First-principles data

Crystal	Space group	Theory	Result
monoclinic Sr7Co6O19	#13	DFT-r2SCAN	density 5.55 g/cm³; energy above competing phases 10 meV/atom; cohesive energy 5.05 eV/atom
orthorhombic YAu4Si2	#65	DFT-r2SCAN	density 12.14 g/cm³; energy above competing phases -16 meV/atom; cohesive energy 4.35 eV/atom; states at Fermi level 0.28 per eV per atom
tetragonal Ta5Re3	#123	r2SCAN+rVV10	density 18.43 g/cm³; energy above competing phases 0 meV/atom; cohesive energy 8.65 eV/atom; states at Fermi level 0.27 per eV per atom
orthorhombic In2SnO5	#63	DFT-r2SCAN	density 6.29 g/cm³; energy above competing phases 58 meV/atom; cohesive energy 4.58 eV/atom
LiAgGa2	P4/mmm	r2SCAN+rVV10	density 6.74 g/cm³; energy above competing phases 58 meV/atom; cohesive energy 2.87 eV/atom; states at Fermi level 0.28 per eV per atom
monoclinic HfNb5C4	#12	DFT-r2SCAN	density 8.59 g/cm³; energy above competing phases 70 meV/atom; cohesive energy 7.55 eV/atom; states at Fermi level 0.37 per eV per atom
orthorhombic Er2Ni3In5	#36	DFT-r2SCAN	density 9.28 g/cm³; energy above competing phases 31 meV/atom; states at Fermi level 0.51 per eV per atom
monoclinic Cd2TeO5	#15	DFT-r2SCAN	density 6.99 g/cm³; energy above competing phases 13 meV/atom; cohesive energy 3.58 eV/atom
Ca3Pd2P3	Cmcm	DFT-r2SCAN	density 4.39 g/cm³; energy above competing phases 17 meV/atom; cohesive energy 4.23 eV/atom; states at Fermi level 0.30 per eV per atom
orthorhombic CaYMg6	#38	DFT-r2SCAN	density 2.20 g/cm³; energy above competing phases 38 meV/atom; cohesive energy 2.12 eV/atom; states at Fermi level 0.66 per eV per atom
Sc6GeS4	C2/m	DFT-r2SCAN	density 3.66 g/cm³; energy above competing phases 48 meV/atom; cohesive energy 5.34 eV/atom; states at Fermi level 0.49 per eV per atom
orthorhombic Ba3GeO	#62	r2SCAN+rVV10	density 5.45 g/cm³; energy above competing phases -33 meV/atom; cohesive energy 4.27 eV/atom